Computed values

r2SCAN gives the (001) Ba$_{2}$Fe$_{3}$PdAs$_{4}$ surface [P4$_{2}$/mcm] a vacuum work function of 1.2 eV.
r2SCAN predicts that the (110) surface of Co3C [Pnma] has a vacuum work function of 4.7 eV.
r2SCAN predicts that the (105) Sm$_{2}$CrNiSi$_{4}$ surface [Pmmn] has a vacuum work function of 4.0 eV.
r2SCAN predicts that the (301) LaNb$_{2}$O$_{6}$ surface [Pnma] has a vacuum work function of 3.1 eV.
r2SCAN predicts that the (110) Cr$_{2}$GeN surface [Cmcm] has a vacuum work function of 4.0 eV.
r2SCAN gives the (0001) surface of TiNb4S8 [P63/mmc] a vacuum work function of 3.8 eV.
r2SCAN gives the (0001) surface of Rh2S3 [R-3] a vacuum work function of 5.3 eV.
r2SCAN gives the (110) fluorite-type AuGa$_{2}$ surface a vacuum work function of 4.4 eV.